Calculated properties

Ti2MoZr6N3 (space group #12) (-3% axial strain along [010] at fixed cross-section) was studied in DFT-r2SCAN, where its average nearest-neighbour interatomic distance equals 2.116 Å, its shortest Mo–neighbor distance in the first coordination shell equals 2.062 Å and its distance from molybdenum to the furthest atom in its first coordination sphere equals 2.062 Å.
VP (space group #109) (constrained to the WP lattice) was studied in DFT-r2SCAN, where its average nearest-neighbour interatomic distance equals 2.457 Å and its avg. NN distance at the V site (6 neighbors) equals 2.460 Å.
Within DFT-HSE06, Mg2Zn2SeTe3 (space group P-4m2) (+0.75% shear strain between [100] and [001]) is found to have an average nearest-neighbour interatomic distance of 2.655 Å, a shortest Te–neighbor distance in the first coordination shell of 2.656 Å and a distance from tellurium to the furthest atom in its first coordination sphere of 2.772 Å.
Within DFT-r2SCAN, B1 MgO ([001]–[110] shear strain: +1.5%) is found to have an average nearest-neighbour interatomic distance of 2.102 Å, a shortest Mg–neighbor distance in the first coordination shell of 2.102 Å and a distance from magnesium to the furthest atom in its first coordination sphere of 2.102 Å.
Ba2BiNbO6 (space group #148) (biaxially strained by +2% in the (0001) plane, cell otherwise fixed) was studied in DFT-r2SCAN, where its average nearest-neighbour interatomic distance equals 2.207 Å, its shortest O–neighbor distance in the first coordination shell equals 2.015 Å and its distance from oxygen to the furthest atom in its first coordination sphere equals 2.015 Å.
ZnGeAs2 (space group #122) (constrained to the ZnGeP2 lattice) was studied in DFT-r2SCAN, where its average nearest-neighbour interatomic distance equals 2.343 Å and its avg. NN distance at the As site (4 neighbors) equals 2.346 Å.
In3Al2GaSb6 (space group #157) (biaxially strained by +1.5% in the (0001) plane, cell otherwise fixed) was studied in DFT-r2SCAN, where its average nearest-neighbour interatomic distance equals 2.734 Å, its shortest Al–neighbor distance in the first coordination shell equals 2.691 Å and its distance from aluminum to the furthest atom in its first coordination sphere equals 2.756 Å.
Hf2SnN (space group R-3m) (on the lattice of Ti2SnN) was studied in DFT-r2SCAN, where its average nearest-neighbour interatomic distance equals 2.345 Å and its avg. NN distance at the Hf site (3 neighbors) equals 2.171 Å.
MgRh2NiC (space group P4/mmm) (-2.4% biaxial strain in the (110) plane, other dimensions held) was studied in DFT-r2SCAN, where its average nearest-neighbour interatomic distance equals 2.077 Å, its shortest Mg–neighbor distance in the first coordination shell equals 2.714 Å and its distance from magnesium to the furthest atom in its first coordination sphere equals 2.860 Å.
Within DFT-PBEsol, NaYSe2 (space group R-3m) (on the lattice of NaInSe2) is found to have an average nearest-neighbour interatomic distance of 2.848 Å and an avg. NN distance at the Y site (6 neighbors) of 2.815 Å.
KPt2As2 (space group #139) (constrained to the KCo2As2 lattice) was studied in DFT-r2SCAN, where its average nearest-neighbour interatomic distance equals 2.634 Å and its avg. NN distance at the Pt site (4 neighbors) equals 2.498 Å.
InAlO3 (space group #161) (constrained to the BiAlO3 lattice) was studied in DFT-r2SCAN, where its average nearest-neighbour interatomic distance equals 1.988 Å and its avg. NN distance at the In site (6 neighbors) equals 2.241 Å.
stannite Cu2CdGeTe4 (constrained to the Cu2ZnGeTe4 lattice) was studied in DFT-r2SCAN, where its average nearest-neighbour interatomic distance equals 2.567 Å and its avg. NN distance at the Cd site (4 neighbors) equals 2.785 Å.
In4Co4BiSb3 (space group #215) (+2% axial strain along [110] at fixed cross-section) was studied in DFT-r2SCAN, where its average nearest-neighbour interatomic distance equals 2.666 Å, its shortest Bi–neighbor distance in the first coordination shell equals 2.755 Å and its distance from bismuth to the furthest atom in its first coordination sphere equals 3.127 Å.
Within DFT-r2SCAN, chalcopyrite BeSiN2 (space group #122) (biaxially strained by +1.5% in the (100) plane, cell otherwise fixed) is found to have an average nearest-neighbour interatomic distance of 1.764 Å, a shortest Si–neighbor distance in the first coordination shell of 1.754 Å and a distance from silicon to the furthest atom in its first coordination sphere of 1.755 Å.
Mo2SSe2Te (space group P3m1) (on the lattice of Sn2SSe2Te) was studied in r2SCAN+rVV10, where its average nearest-neighbour interatomic distance equals 2.604 Å and its avg. NN distance at the Mo site (6 neighbors) equals 2.643 Å.
Within DFT-HSE06, PoO2 (space group #225) (biaxially strained by +3% in the (001) plane, cell otherwise fixed) is found to have an average nearest-neighbour interatomic distance of 2.396 Å, a shortest Po–neighbor distance in the first coordination shell of 2.396 Å and a distance from polonium to the furthest atom in its first coordination sphere of 2.396 Å.
Sr4N2Se (space group #63) (constrained to the Ca4N2Se lattice) was studied in DFT-r2SCAN, where its average nearest-neighbour interatomic distance equals 2.491 Å and its average distance from the Sr site to the atoms in its nearest-neighbour shell equals 2.505 Å.
Within DFT-r2SCAN, NaRh3B (space group #191) (constrained to the NaPt3B lattice) is found to have an average nearest-neighbour interatomic distance of 2.275 Å and an avg. NN distance at the Rh site (2 neighbors) of 2.152 Å.
TaIr5 (space group #12) (constrained to the TaPt5 lattice) was studied in DFT-r2SCAN, where its average nearest-neighbour interatomic distance equals 2.757 Å and its avg. NN distance at the Ir site (12 neighbors) equals 2.801 Å.
Within DFT-r2SCAN, AuBiS2 (space group #166) (biaxially strained by +1.5% in the (0001) plane, cell otherwise fixed) is found to have an average nearest-neighbour interatomic distance of 2.425 Å, a shortest Bi–neighbor distance in the first coordination shell of 2.856 Å and a distance from bismuth to the furthest atom in its first coordination sphere of 2.856 Å.
Within DFT-r2SCAN, HgSnN2 (space group #122) (constrained to the CdSnN2 lattice) is found to have an average nearest-neighbour interatomic distance of 2.110 Å and an avg. NN distance at the Hg site (4 neighbors) of 2.294 Å.
Within r2SCAN+D3(BJ), beta-GaSe (space group P63/mmc) (+1.5% uniaxial strain along [1-100], other dimensions held) is found to have an average nearest-neighbour interatomic distance of 2.447 Å, a shortest Se–neighbor distance in the first coordination shell of 2.461 Å and a distance from selenium to the furthest atom in its first coordination sphere of 2.471 Å.
Within DFT-r2SCAN, Zn2Ga2O5 (space group R3m) (on the lattice of Cd2Ga2O5) is found to have an average nearest-neighbour interatomic distance of 2.038 Å and an avg. NN distance at the Zn site (4 neighbors) of 2.062 Å.
Sc2TeS (space group R3m) (+2% biaxial strain in the (11-20) plane, other dimensions held) was studied in DFT-r2SCAN, where its average nearest-neighbour interatomic distance equals 2.703 Å, its shortest S–neighbor distance in the first coordination shell equals 2.591 Å and its distance from sulfur to the furthest atom in its first coordination sphere equals 2.676 Å.
Within DFT-PBEsol, Co3Ag2Cu (space group C2/m) (on the lattice of Co3Ag2Al) is found to have an average nearest-neighbour interatomic distance of 2.501 Å and an avg. NN distance at the Cu site (12 neighbors) of 2.729 Å.
RbKPdBr4 (space group #47) ([001]–[100] shear strain: +2.25%) was studied in DFT-r2SCAN, where its average nearest-neighbour interatomic distance equals 2.741 Å, its shortest Rb–neighbor distance in the first coordination shell equals 3.488 Å and its distance from rubidium to the furthest atom in its first coordination sphere equals 3.536 Å.
Within DFT-HSE06, ScBiS3 (space group #161) (+1.6% axial strain along [1-100] at fixed cross-section) is found to have an average nearest-neighbour interatomic distance of 2.594 Å, a shortest Sc–neighbor distance in the first coordination shell of 2.563 Å and a distance from scandium to the furthest atom in its first coordination sphere of 2.645 Å.
Within DFT-r2SCAN, Rh2Zr3Cd (space group #69) (constrained to the Rh2CdIn3 lattice) is found to have an average nearest-neighbour interatomic distance of 2.733 Å and an avg. NN distance at the Zr site (10 neighbors) of 2.990 Å.
HfSn2S5Se (space group #8) (-4.5% axial strain along [001] at fixed cross-section) was studied in r2SCAN+D3(BJ), where its average nearest-neighbour interatomic distance equals 2.543 Å, its shortest S–neighbor distance in the first coordination shell equals 2.516 Å and its distance from sulfur to the furthest atom in its first coordination sphere equals 2.584 Å.
CaBi2HfO6 (space group R3) (-3.6% biaxial strain in the (0001) plane, other dimensions held) was studied in DFT-HSE06, where its average nearest-neighbour interatomic distance equals 2.135 Å, its shortest Bi–neighbor distance in the first coordination shell equals 2.251 Å and its distance from bismuth to the furthest atom in its first coordination sphere equals 2.485 Å.
MgCd5Te6 (space group #21) ([010]–[001] shear strain: +3%) was studied in DFT-HSE06, where its average nearest-neighbour interatomic distance equals 2.820 Å, its shortest Cd–neighbor distance in the first coordination shell equals 2.833 Å and its distance from cadmium to the furthest atom in its first coordination sphere equals 2.850 Å.